DFT results

Compound & Space group & Case & Method & Ta self-force constant along the softest principal axis [eV/Å²] & Middle eigenvalue of the on-site force-constant matrix of Ta [eV/Å²] & on-site force constant of Ta along the stiffest direction [eV/Å²] \\
\hline
4H-silicon carbide & P6$_{3}$mc & tantalum-on-carbon substitution, 4H polytype, quasi-cubic (k) C site, charge +3, Ta relaxed off the site, like an interstitial beside a vacancy & r2SCAN & 26.5 & 39.9 & 40.2 \\